First-principles data

compound & symmetry & system & theory & remark & isotropic ²⁹Si hyperfine coupling a [MHz] & axial ²⁹Si hyperfine coupling b (A∥ = a + 2b) [MHz] \\
\hline
Si & - & Bi-Te pair (Bi_Si–Te_Si), charge 0, spin 1/2, about C3v symmetry, nucleus: Si with 3 Si at 2.33 to 2.34 Å and 1 Te at 2.58 Å, with the most spin, mean of 3 alike & hybrid DFT (HSE06) & probably depends on the cell's size; the isotropic part lacks core polarization & -11.1 & -9.74 \\
4H-SiC & P63mc, no. 186 & P-Sc pair (P_C–Sc_Si), 4H polytype, charge +1, spin 1/2, on the quasi-cubic site of C and the quasi-cubic site of Si, about Cs symmetry, nucleus: Si with 4 C at 1.84 to 1.94 Å, 1.91 Å from the atom with the most spin & DD-PBE0 on HSE06 geometries & the isotropic part lacks core polarization & 18.3 & 0.55 \\
β-Si3N4 & - & Ge-Mg pair (Ge_Si–Mg_Si), charge -1, spin 1/2, about Cs symmetry, nucleus: Si with 4 N at 1.72 to 1.73 Å, 1.73 Å from the atom with the most spin & hybrid DFT (HSE06) & the isotropic part lacks core polarization & 29.0 & 0.37 \\
zinc-blende Si0.5Ge0.5 & - & Hg-on-Si substitution (Hg_Si), an ordered alloy, charge -1, spin 1/2, about Cs symmetry, nucleus: Si with 4 Ge at 2.38 to 2.41 Å, 6.2 Å from the atom with the most spin & PBEsol on HSE06 geometries & sensitive to the k-mesh; the isotropic part lacks core polarization & -8.10 & -2.81 \\